HSE06 predicts that a (100)-oriented tetragonal NbMoN surface (space group P4/nmm, No. 129) (t_film = 7.7 Å) has a density of states within about 0.2 eV of the Fermi energy of 0.507 states/eV per atom. PBEsol predicts that hexagonal InSn3 (space group P6_3/mmc, No. 194) has a density of states within about 0.2 eV of the Fermi energy of 0.521 states/eV per atom. LDA gives orthorhombic Rh3Ni (space group Pmmm, No. 47) a density of states within about 0.2 eV of the Fermi energy of 1.545 states/eV per atom and an average vF of 2.833 10⁵ m/s. PBEsol predicts that the (0001) surface of Ag3Sn (space group P63/mmc) (7.1 Å film) (remark: doubtful: the k-mesh, or the interpolation on it, may be too coarse) has a density of states within about 0.2 eV of the Fermi energy of 0.328 states/eV per atom. WC gives the (100) surface of MgIn2Ga2 (space group P4/mbm) (10.8 Å film) a density of states within about 0.2 eV of the Fermi energy of 0.419 states/eV per atom. r2SCAN+rVV10 predicts that a (101)-oriented tetragonal Ti4CoSn surface (space group P4/mcc, No. 124) (t_film = 6.0 Å) has a density of states within about 0.2 eV of the Fermi energy of 1.469 states/eV per atom. BEEF-vdW predicts that tetragonal Ni2AuCu (space group P4mm, No. 99) has a density of states within about 0.2 eV of the Fermi energy of 1.118 states/eV per atom, an average vF of 2.204 10⁵ m/s, a DOS spin polarization near EF of -61.61 % and a highest spin magnetic moment among all atomic sites of 0.470 Bohr magnetons. PBEsol gives a (110)-oriented tetragonal ScAg2Zn surface (space group P4mm, No. 99) (t_film = 9.4 Å) a density of states within about 0.2 eV of the Fermi energy of 0.675 states/eV per atom. LDA predicts that orthorhombic VCr3 (space group Cmcm, No. 63) has a density of states within about 0.2 eV of the Fermi energy of 0.569 states/eV per atom. WC predicts that a (010)-oriented film of ScHfAu4 (thickness ≈ 9 Å, indexed as {100} in the underlying tetragonal cell, Ag substituted for the outermost Au) has a density of states within about 0.2 eV of the Fermi energy of 0.461 states/eV per atom. HSE06+D3(BJ) gives a sheet of SnAsSe3 (space group P63mc) (2 layers) a density of states within about 0.2 eV of the Fermi energy of 0.423 states/eV per atom. PBEsol gives the (100) surface of Ru2Ir3Co2 (space group C2/m) (8.7 Å film) a density of states within about 0.2 eV of the Fermi energy of 1.342 states/eV per atom, a DOS spin polarization near EF of -11.49 % and a highest spin magnetic moment among all atomic sites of 1.637 Bohr magnetons. TASK predicts that a (100)-oriented tetragonal TiCo3 surface (space group I4/mmm, No. 139) (t_film = 5.3 Å) (remark: doubtful) has a density of states within about 0.2 eV of the Fermi energy of 0.809 states/eV per atom, a DOS spin polarization near EF of -41.21 % and a highest spin magnetic moment among all atomic sites of 2.011 Bohr magnetons. r2SCAN predicts that tetragonal Pu2Ni2In (space group P4/mbm, No. 127) (remark: not the ground state) has a density of states within about 0.2 eV of the Fermi energy of 3.050 states/eV per atom, a DOS spin polarization near EF of 82.66 % and a highest spin magnetic moment among all atomic sites of 5.262 Bohr magnetons. BEEF-vdW gives a (010)-oriented orthorhombic Ti2Ru surface (space group Cmcm, No. 63) (t_film = 6.6 Å) a density of states within about 0.2 eV of the Fermi energy of 1.489 states/eV per atom. TM gives a (100)-oriented monoclinic Ru4NiSi5 surface (space group C2/m, No. 12) (t_film = 17.6 Å) a density of states within about 0.2 eV of the Fermi energy of 0.458 states/eV per atom. PBEsol predicts that a (010)-oriented orthorhombic Y2Ni2Sn surface (space group Immm, No. 71) (t_film = 11.1 Å) has a density of states within about 0.2 eV of the Fermi energy of 0.735 states/eV per atom. r2SCAN predicts that the (100) surface of HfGe2 (space group Cmcm) (9.5 Å film) has a density of states within about 0.2 eV of the Fermi energy of 0.484 states/eV per atom. r2SCAN gives the (110) surface of Hf2RuZn (space group P4/mmm) (11.4 Å film) a density of states within about 0.2 eV of the Fermi energy of 0.471 states/eV per atom. v2-sregTM gives a (10-10)-oriented trigonal V2W surface (space group P-3m1, No. 164) (t_film = 14.7 Å) a density of states within about 0.2 eV of the Fermi energy of 1.282 states/eV per atom. r2SCAN gives hexagonal La3AgAl3Ge2 (space group P-62m, No. 189) a density of states within about 0.2 eV of the Fermi energy of 0.457 states/eV per atom. r2SCAN+SOC predicts that a (001)-oriented tetragonal La5RuTe4 surface (space group I4/m, No. 87) (t_film = 6.4 Å) has a density of states within about 0.2 eV of the Fermi energy of 0.807 states/eV per atom. r2SCAN gives the (10-10) surface of Zr3IrNi2Zn3 (space group P-62m) (18.3 Å film) a density of states within about 0.2 eV of the Fermi energy of 0.716 states/eV per atom. PBEsol gives a (110)-oriented tetragonal Fe2Ir3Zn surface (space group P4/mmm, No. 123) (t_film = 5.7 Å) a density of states within about 0.2 eV of the Fermi energy of 1.247 states/eV per atom, a DOS spin polarization near EF of 9.39 % and a highest spin magnetic moment among all atomic sites of 2.640 Bohr magnetons.